Simulation summary

DFT (r2SCAN) predicts that Co2 N1 Ru1 Zn1 (space group P4/mmm) has an average QTAIM atomic volume of Co of 10.7 Å3, an average QTAIM atomic volume of Ru of 14.9 Å3, an average QTAIM atomic volume of Zn of 11.8 Å3 and an average QTAIM atomic volume of N of 7.5 Å3.